First-principles data

PBE0-D3(BJ)/SMD//B3LYP-D4 predicts that aqueous-phase scission of the silicon–oxygen bond in SiF3-OSiH3 (a molecular model for SiO2) by the HF2⁻ ion (with 3 extra explicit water molecules and 1 M etchant, via an associative route) (remark: this method missed its lab check) has a free energy of the pre-reaction complex with respect to the isolated reactants at 25 °C of 30.4 kJ/mol, a free energy of intermediate 1 (adduct) at 25 °C with respect to the separated reactants of -15.2 kJ/mol, a Gibbs free energy of TS2 (Si–F bond formation and 2 H transfers) relative to the separated reactants at 25 °C of 9.4 kJ/mol, a Gibbs free energy of the second intermediate (adduct) relative to the separated reactants at 25 °C of -20.9 kJ/mol, a ΔG(separated reactants → adduct IM3) at 25 °C of -28.2 kJ/mol and a Gibbs free energy change at 25 °C on going from the separated reactants to transition state 4 (breaking of the Si-O bond) of -5.8 kJ/mol.
PW6B95-D3(BJ)//ωB97X-D3(BJ) predicts that the reactant complex of the gas-phase ligand exchange Si(OCH3)4 + AlH3 → SiH(OCH3)3 + AlH2(CH3O) (singlet) (remark: not checked against measurements) has a relative enthalpy at 298 K (vs. separated reactants) of -97.5 kJ/mol.
PBE0-D3(BJ) predicts that the gas-phase reaction WCl5 + HF → WFCl4 + HCl (remark: spin-orbit coupling is treated only roughly) has an imaginary frequency of the transition state (absolute value) of 678 cm^-1, an interatomic distance between fluorine and hydrogen in the transition state, for the bond that breaks of 1.200 Å, an interatomic distance between tungsten and chlorine in the transition state, for the bond that breaks of 2.562 Å, a r‡(Cl···H), forming of 1.506 Å and a r‡(W···F), forming of 2.054 Å.
r2SCAN predicts that Mo(i) in monoclinic hafnium oxide (N↑ − N↓ equivalent to 2 μB at q = +2 and 1 μB at q = +1, higher-lying local minimum at q = +1) (remark: from an extrapolated curve; such barriers missed their lab check, and real ones can be far lower) has a classical electron trapping barrier from configuration-coordinate potential energy curves, defect charge +2 before capture of 0.33 eV.